With rev-vdW-DF2//r2SCAN+rVV10, we obtain for the reaction O-H* + Ru(dmbd)(CO)3 → O-Ru(CO)3(dmbd·H)* (Ru(dmbd)(CO)3 = tricarbonyl(2,3-dimethylbutadiene)ruthenium) on amorphous Al2O3 with 7.2 OH per nm² (1.11 nm² cell) (remark: not checked against measurements; one patch of a glass that a learned potential made; the slab has a lower form) a reaction energy (from the separated reactants to the adsorbed products) of -0.17 eV. Calculations on the reaction AlH(CH3)2I* + Cu* → Al(CH3)2I* + CuH* on Al-terminated θ-CuAl2(001) with rev-vdW-DF2 (remark: this method puts whole depositions too far uphill; the surface itself rearranges) yield a reaction energy (each species adsorbed separately) of -0.07 eV. Calculations on the reaction CCCCC* → CCCC* + C* on Si-terminated NiSi2(111) with optB88-vdW//rev-vdW-DF2 (remark: not checked against measurements; the surface itself rearranges) yield a reaction energy (each species adsorbed separately) of 1.09 eV. With rev-vdW-DF2, we obtain for CH3C(C)CH(ads) → CH3C(C)C(ads) + H(ads) on the Ir(111) surface (remark: not checked against measurements) a reaction energy (each species adsorbed separately) of 0.35 eV.